YBi3O4Se2 in Amm2 was studied in revTPSS (remark: doubtful: it includes the strain energy of another functional's geometry), where its ΔE_mix vs. I4/mmm Bi2O2Se and I4/mmm Y2O2Se equals 4.860 meV per atom.